formula  symmetry  system  method  result
monoclinic Cd3Zn3S2Te4  Cm  -  PBEsol  formation energy -0.44 eV/atom
orthorhombic CN  Pnnm  -0.5% uniaxial strain parallel to [010]  PBEsol  energy relative to the unstrained cell 0.222 meV/atom; uniaxial stress, positive in tension -2.337 GPa